TiCl4 on bare C-type (bixbyite) In2O3(111), coverage 0.56 per nm², reacted: split into TiCl3 (on In and O) and Cl (on In), 1 Ti-Cl bond opened / RPBE-D3//r2SCAN+rVV10 (remark: not checked against measurements; other products may be lower) / energy of reactive adsorption from the gas phase, negative for exothermic adsorption: -2.42 eV
low-density a-InGaZnO4 (ρ = 5.53 g/cm³), In atom (neighbours O at 2.08, 2.11, 2.17, 2.17, 2.29 and 2.59 Å; nearest metal In at 3.18 Å; 5.01 Å from the defect) at an O vacancy (charge +1; the missing O was bonded to 4 In; nearest metals In at 2.2 Å, In at 2.3 Å, In at 2.5 Å, In at 2.5 Å and Ga at 3.5 Å) / r2SCAN (remark: a learned potential made the glass; this form is never the stable one in HSE06) / s-like net spin within the atom's PAW radius: 0.003 electrons / p-orbital spin population in the atom's PAW sphere: 0.002 electrons / d-projected spin population within the atomic PAW sphere: 0.001 electrons
two-atom system of uncharged Sb and Cs in free space, lowest state found, E(AB) − E(A) − E(B) / scalar-relativistic ωB97M-V (remark: not checked against measurements) / interaction energy at a separation of 0.8 Å: 793.5 eV / interaction energy at a separation of 0.9 Å: 508.7 eV / interaction energy at a separation of 1 Å: 329.2 eV / interaction energy at a separation of 1.1 Å: 218.8 eV / interaction energy at a separation of 1.2 Å: 149.5 eV / interaction energy at a separation of 1.3 Å: 104.2 eV
the gas-phase reaction PMe2(OH) → PMe2 + OH / a collision-limit estimate on r2SCAN-D4//PBE0-D3(BJ) (remark: not checked against measurements) / log10 of the upper-bound first-order rate constant (s⁻¹) in the high-pressure limit at 200 °C: -24.3 / log10 of the upper-bound first-order rate constant (s⁻¹) in the high-pressure limit at 300 °C: -16.9 / log10 of the upper-bound first-order rate constant (s⁻¹) in the high-pressure limit at 400 °C: -11.7
elementary step CH3CHCHC* + * → CH2CHCHC* + H* on Ir(111) / harmonic transition-state theory on RPBE//rev-vdW-DF2 / log10 of the rate constant of the forward reaction in s⁻¹ at 200 °C: 4.9 / log10 of the rate constant of the forward reaction in s⁻¹ at 300 °C: 6.3 / log10 of the rate constant of the forward reaction in s⁻¹ at 400 °C: 7.3 / log10 of the reverse rate coefficient in s⁻¹ per surface site at 300 °C, for unit coverages of the reacting species: 5.4
an isolated pair of neutral Rb and Cs atoms, lowest electronic state found, head-on collision, by centre-of-mass energy / scalar-relativistic ωB97M-V (remark: not checked against measurements) / r_min(E = 1000 eV): 0.702 Å / r_min(E = 3000 eV): 0.4937 Å
alpha-Al2O3 (R-3c), interstitial O next to interstitial O, charge +1, spin 1/2, about C1 symmetry, nucleus: Al with 6 O at 1.77 to 1.98 Å, 1.77 Å from the atom with the most spin / HSE06 (remark: the isotropic part lacks core polarization) / ²⁷Al principal hyperfine constant Aii (smallest in magnitude): -17.3 MHz / aluminum-27 A-tensor principal value ranked second by magnitude: -21.0 MHz / largest-magnitude principal value of the ²⁷Al hyperfine tensor: -21.6 MHz
beta-Si3N4 (P63/m), vacancy of Si next to interstitial O, charge -3, spin 1/2, about Cs symmetry, nucleus: N with 2 Si at 1.61 to 1.62 Å, 3.65 Å from the atom with the most spin / DD-PBE0 on HSE06 geometries / isotropic hyperfine parameter A_iso of ¹⁴N: 5.70 MHz / dipolar hyperfine coupling T of ¹⁴N (A∥ = A_iso + 2T): 0.89 MHz / ¹⁴N nuclear quadrupole coupling constant: 1.17 MHz / spin-up minus spin-down electron count in the atom's Voronoi cell: 0.017 electrons
c-boron nitride, boron–nitrogen divacancy, charge -2, atom: B with 3 N at 1.55 Å, 1.5 Å from the defect / r2SCAN ΔSCF (remark: such values missed their lab check, which had only other elements) / change in boron 1s binding energy from its perfect-crystal value: -1.65 eV / initial-state B 1s binding-energy shift with respect to the pristine crystal: -0.73 eV / screening contribution to the B 1s binding-energy shift with respect to the pristine crystal: -0.92 eV
Hf0.5Zr0.5O2 with the monoclinic P21/c structure and 6.25% cationic substitution by Ti, in-plane lattice fixed to the polar phase's (001) plane at -1% biaxial strain, most stable orientation of this phase, one Hf15Zr15Ti2O64 special quasirandom structure / r2SCAN+rVV10 / cell angle beta: 98.3 degrees / cell volume per cation: 33.71 Å3 / average in-plane normal stress, (σ1 + σ2)/2, tension positive: -4.7 GPa
bare TiN(100), reaction RuCp2 → C10H9Ru* + H* (by C-H scission, with the H going to the surface's N; RuCp2 = bis(cyclopentadienyl)ruthenium), 1.16 nm² cell / r2SCAN+rVV10 / Bader atomic charge of the Ti atom taking part in the reaction, at the transition state: 1.88 e / Bader atomic charge of the N atom taking part in the reaction, at the transition state: -1.74 e / Bader atomic charge of the C atom taking part in the reaction, at the transition state: -0.45 e / Bader atomic charge of the H atom taking part in the reaction, at the transition state: 0.35 e
amorphous oxide with a metal composition of In:Ga:Zn = 4:2:3, O atom (bonded to 2 In and 2 Zn; 2.87 Å from the defect) at an O vacancy (charge +2; the missing O was bonded to 2 In and 2 Zn; nearest metals Zn at 2.3 Å, In at 2.5 Å, Zn at 2.6 Å, In at 3.1 Å and In at 3.3 Å) / LAK on r2SCAN geometries (remark: such values missed their lab check; a learned potential made the glass) / ¹⁷O quadrupole coupling constant (C_Q): 3.72 MHz
otherwise H-terminated Si(110), band of the Si-H stretch of SiH bonded to three Si (3 modes per cell) at the reacting site after the step BH3(g) → BH2* + H* (at two bonded surface atoms (bare Si and bare Si)), in-plane cell area of 1.3 nm² / PBEsol (remark: not checked against measurements; the product may have lower forms) / infrared intensity per cell for polarization perpendicular to the surface: 12 km/mol
amorphous In-Ga-Zn oxide (In:Ga:Zn = 1:1:4), O atom (bonded to 1 In, 1 Ga and 2 Zn; 3.20 Å from the defect) at interstitial H (charge -1; as H on metal; nearest metals Zn at 1.6 Å, Zn at 1.7 Å, Zn at 2.9 Å, Ga at 3.2 Å and In at 3.5 Å) / HSE06 on r2SCAN geometries (remark: such values missed their lab check; a learned potential made the glass; usually not the lowest form at this charge; includes a lasting rearrangement of the glass) / ¹⁷O quadrupole coupling constant (C_Q): -2.21 MHz
amorphous SiO2 with 4.1 OH per 100 Å² of surface, bis(acetylacetonato)dicarbonylruthenium adsorbed on a full inhibitor layer of (dimethylamino)trimethylsilane (bound by SiMe3(NMe2) + H* → SiC3H9* + C2H7N; 2.8 per nm²), less one molecule per cell,, surface cell area 1.45 nm², p = 10 Pa / transition-state theory on HSE06-D3(BJ)//r2SCAN+rVV10 (remark: not checked against measurements; crowded by its periodic images; one patch of a glass that a learned potential made; the slab has a lower form; with estimated vibrations) / log10 of the equilibrium site occupancy (fraction of sites) by the intact molecule at 250 °C, neglecting reactions: -8.2
clean Rh(111), Cl atom (in ClSi; bonded to Si) of reacted SiH3Cl (split into ClSi (on Rh) and 3 × H (on Rh)), coverage = 1.01/nm2 / RPBE ΔSCF on r2SCAN+rVV10 geometries (remark: its lab check passed, but had no case like this; other products may be lower) / EB(Cl 2p3/2) (EF = 0, calibrated to one experimental line): 199.17 eV